The reaction O-H* + Hf(NMe2)4 → O-Hf(NMe2)3* + HNMe2 (Hf(NMe2)4 = tetrakis(dimethylamido)hafnium) at a full inhibitor layer of dichlorodimethylsilane (bound by SiMe2Cl2 + H* → SiC2H6Cl* + HCl; 3.3 per nm²), less one molecule per cell, on amorphous HfO2 with 6.7 OH per nm² (1.19 nm² cell) was studied in r²SCAN+rVV10 (remark: one patch of a glass that a learned potential made), where its length of the reacting H–N bond in the transition-state structure equals 1.45 Å, its length of the reacting Hf–O bond in the transition-state structure equals 2.38 Å, its length of the reacting O–H bond in the transition-state structure equals 1.11 Å and its length of the reacting Hf–N bond in the transition-state structure equals 2.24 Å.